DFT results

crystal; case; functional; d_min(In-In) in the cluster [Å]; d_min(Ga_surf) [Å]; q_B(cluster) [e]; cluster-projected net spin moment, Hirshfeld scheme [μB]; adhesion energy relative to the free cluster frozen in its supported geometry (positive = bound) [eV]
supported In_4 cluster on bare GaAs(110); lowest-energy 3D or upright configuration; r2SCAN+rVV10; 3.00; 2.64; 0.84; 0.0; 3.78